additional H atom in a-Ti35Al15N50, mean value for the set of cells by r²SCAN (remark: not checked against measurements; a learned potential made the glass) -> zero-point correction to the solution energy at the most stable site (from H2 gas) 0.08 eV